Computed values

Q: What does r²SCAN give for BaCO3 [R3m]?
A: The spontaneous polarization is 22.5 μC/cm2, the upper bound on the polarization switching barrier is 52.8 meV/atom, the upper bound to the double-well depth of the polar distortion is 52.8 meV/atom, the upper bound on the ideal switching field is 44.5 MV/cm and the energy of the nonpolar reference structure relative to the polar phase is 52.8 meV/atom.

Q: What does r2SCAN+rVV10 give for Bi4GeS7 [Cm]?
A: The spontaneous polarization is 2.8 μC/cm2, the upper bound on the polarization switching barrier is 10.3 meV/atom, the upper bound to the double-well depth of the polar distortion is -8.4 meV/atom and the energy of the nonpolar reference structure relative to the polar phase is -8.4 meV/atom.

Task: estimate the r²SCAN result for MgAlON [Pca21].
Answer: spontaneous polarization 108 μC/cm2, upper bound on the polarization switching barrier 72.1 meV/atom, upper bound to the double-well depth of the polar distortion 50.0 meV/atom, upper bound on the ideal switching field 31.0 MV/cm and energy of the nonpolar reference structure relative to the polar phase 51.1 meV/atom

Task: estimate the r²SCAN result for Zn2NBr [Pna21].
Answer: spontaneous polarization 1.6 μC/cm2, upper bound on the polarization switching barrier 0.0 meV/atom, upper bound to the double-well depth of the polar distortion 0.0 meV/atom and energy of the nonpolar reference structure relative to the polar phase 0.0 meV/atom

Task: estimate the r²SCAN result for NaYSiO4 [Pnma].
Answer: spontaneous polarization 0.0 μC/cm2